Task: estimate the LDA on PBEsol geometries result for randomly distributed substitutional Mn on Mo sites in Mo (Im3̄m, #229) (12.0 per 100 host sites, ferromagnetic initial configuration) (remark: from only two cells).
Answer: mean size of an atom's magnetic moment 0.18 μB and largest size of an atom's magnetic moment 1.88 μB

Q: What does GGA-PBEsol give for Co₃₅Al₆₅ (amorphous) (melt-and-quench model, FM starting guess for the moments) (remark: a learned potential made the glass)?
A: The mean size of an atom's magnetic moment is 0.00 μB and the largest size of an atom's magnetic moment is 0.14 μB.

Q: What does r2SCAN on PBEsol geometries give for B atoms randomly occupying interstitial sites in Co (P6₃/mmc, #194) (12.0 per 100 host sites, ferromagnetic initial configuration) (remark: from only two cells; many defects may have changed form on relaxing; a cell changed shape, which a film might not allow; this functional tends to overestimate metals' moments)?
A: The mean size of an atom's magnetic moment is 1.53 μB and the largest size of an atom's magnetic moment is 1.94 μB.

Task: estimate the GGA-PBEsol result for Ni₃₆Al₂₄O₄₀ (amorphous) (melt-and-quench model, FM starting guess for the moments) (remark: its elements have begun to separate, so it may depend on the cell's size; one sample has a void; a learned potential made the glass).
Answer: mean size of an atom's magnetic moment 0.23 μB and largest size of an atom's magnetic moment 0.92 μB